DFT results

Ca5MgS6 in C2/m, #12 by SevenNet-l3i5 (machine-learned potential) => bulk modulus B0 58 GPa
MgY2Te4 in C2/m, #12 by DFT-LDA (remark: doubtful) => effective mass of electrons 0.47 m_0
TiNi7 in P-6m2, #187, neutral He in an interstitial position (He_i), supercell size: 24 atoms, chemical potential limit: Ni-rich by BEEF-vdW (remark: doubtful: it includes the strain energy of another functional's geometry) => formation enthalpy 5.1 eV
ordered In0.375Ga0.125Al0.5P in P3m1, #156, substitutional Zn on the Ga site (Zn_Ga), site fraction 1/4 by r2SCAN meta-GGA => theoretical maximum bandgap in the neighbourhood of the Fermi energy 1.489 eV, theoretical occupied-unoccupied gap 0.000 eV
zirconium germanate in I41/a, #88 by MACE-MPA-0 (machine-learned potential) => elastic constant C44 69.86 GPa, isotropic Poisson ratio (VRH) 0.316, longitudinal wave velocity of the polycrystalline aggregate 7.436 km/s, vt (polycrystal) 3.856 km/s, ΘD (elastic) 580.1 K
Cr8Ni in C2/m, #12 by r2SCAN meta-GGA => N(E) within ~0.4 eV of EF 1.068 states/eV per atom
Rb3CoH6 in Fm-3m, (110) surface, 8.9 Å film by r2SCAN meta-GGA => valence band maximum below the vacuum level 2.8 eV
CsRb2ScF6 in Fm-3m by HSE06+BSE => EB of the lowest-lying direct exciton 1.997 eV, photon energy of the first optically allowed exciton resonance 5.955 eV, real part of the complex refractive index at 589 nm with excitonic effects 1.544